formula & symmetry & system & theory & formation energy [eV] \\
\hline
zinc-blende GaSb & F-43m & neutral Sb vacancy, 32-atom cell, Sb-rich & PET-OMat-S+D3(BJ) (machine-learned potential) & 2.7 \\